First-principles data

gas-phase dissociation SiCpH → SiCp + H | PBE0-D3(BJ)//ωB97X-D3(BJ) (remark: not checked against measurements) | BDE(0 K): 2.95 eV
reaction SiF2(NiPr2)(g) → SiF(NiPr2)(g) + F(g) | B2GP-PLYP-D3(BJ)//ωB97X-D3(BJ) (remark: not checked against measurements) | BDE(0 K): 4.50 eV
the gas-phase dissociation Sn(nBu)Cl2 → SnCl2 + nBu | B2GP-PLYP-D3(BJ)//ωB97X-D3(BJ) (remark: not checked against measurements) | BDE(0 K): 0.86 eV
loss of CO from ZrF4(CO) to give ZrF4 in the gas phase | r2SCAN-D4//ωB97X-D3(BJ) (remark: not checked against measurements) | BDE(0 K): 0.29 eV